First-principles data

[hybrid DFT (HSE06)] VNbO4 [Pbcn], (010) surface plane, 11.5 Å film: largest local spin magnetic moment μ_spin = 1.572 μ_B